Crystal; Space group; Method; Shear modulus [GPa]; Young's modulus [GPa]; Poisson ratio; Density [g/cm³]; Hydrostatic bulk modulus [GPa]; Universal anisotropy index; experiment
queitite (Pb4Zn2Si3O11(SO4)); -; r²SCAN; 26.9; 69.4; 0.29; 6.10; 53.7; 0.61; density = 6.07 g/cm³ (queitite, calculated from X-ray cell)
clinopyroxene CaCoGe2O6; -; r2SCAN+U; 51.2; 133; 0.30; 4.72; 105; 0.41; -
La3BiS6; R-3, #148; r2SCAN+rVV10; 17.4; 47.7; 0.37; 4.62; 61.5; 0.40; -
MgPd2Al2; P4/mbm; r²SCAN; 54.9; 144; 0.31; 6.15; 128; 0.07; -
Y2CuTe4; Fd-3m, #227; r2SCAN+rVV10; 14.7; 40.2; 0.37; 5.62; 50.9; 0.02; -
Sc3TiNb3N8; R-3m, #166; r²SCAN; 174; 423; 0.21; 5.65; 245; 0.09; -
C14H11NO2; P-1, #2; r2SCAN+rVV10; 6.7; 17.5; 0.30; 1.53; 13.2; 7.1; -
CaBr2·6H2O; P321; r2SCAN+rVV10; 11.6; 30.4; 0.30; 2.33; 25.3; 0.33; density = 2.295 g/cm³ (hexagonal, 298 K)
C14H15ClO2S; P-1, #2; r2SCAN+rVV10; 6.3; 16.3; 0.29; 1.53; 12.8; 1.6; -
Pt8In2Bi; P4/mmm, #123; r²SCAN; 58.1; 158; 0.36; 17.3; 187; 0.45; -
Cr2AlB2; Cmmm, #65; r²SCAN; 182; 422; 0.16; 5.40; 206; 0.13; -
Y2NiIr4Ge3; P-4m2, #115; r²SCAN; 53.1; 145; 0.37; 11.7; 179; 0.16; -
Pt2Sn3; P63/mmc, #194; r²SCAN; 35.3; 96.4; 0.37; 11.5; 119; 0.48; -
BaSrYWO6; P-1, #2; r2SCAN+U; 65.3; 170; 0.30; 6.80; 144; 0.27; -
Bi3NbO7; P-1, #2; r²SCAN; 49.0; 123; 0.26; 8.43; 78.5; 1.1; -
C10H14Cd2Cl4CuN4O8; P-1, #2; r2SCAN+rVV10; 8.1; 21.6; 0.33; 2.43; 17.8; 5.4; -
YScPdCu; F-43m, #216; r²SCAN; 27.5; 75.1; 0.37; 6.52; 94.7; 0.08; -
Pd9InSb2; P4/mmm, #123; r²SCAN; 53.6; 145; 0.35; 11.3; 162; 0.18; -
Y3Rh4Zn; R-3m, #166; r²SCAN; 39.1; 106; 0.36; 8.49; 125; 0.08; -
Sc2HfAg; P4/mmm, #123; r²SCAN; 37.9; 98.1; 0.30; 7.26; 80.3; 0.79; -
La2Rh4InGe3; P-4m2, #115; r²SCAN; 37.6; 103; 0.37; 8.80; 133; 0.24; -
AgCrZrS4; Cm; r²SCAN; 20.8; 55.2; 0.33; 4.42; 48.0; 5.2; -
Ag2SbAsS4; Imma, #74; r²SCAN; 24.1; 65.4; 0.36; 5.58; 75.4; 0.05; -
CsSbO(OH)4; P-1, #2; r²SCAN; 10.2; 27.2; 0.33; 4.08; 25.1; 1.3; -